- Ga₂Al₄P₃As₃ (P4̄m2): r²SCAN lowest optical phonon at the zone centre (negative if imaginary) 68.33 cm⁻¹, mean lattice thermal conductivity at 300 K 37.75 W/(m K), lattice thermal conductivity across the c axis at 300 K 44.96 W/(m K), lattice thermal conductivity along the c axis at 300 K 23.31 W/(m K), mean lattice thermal conductivity at 300 K with a single isotope of each element 38.31 W/(m K)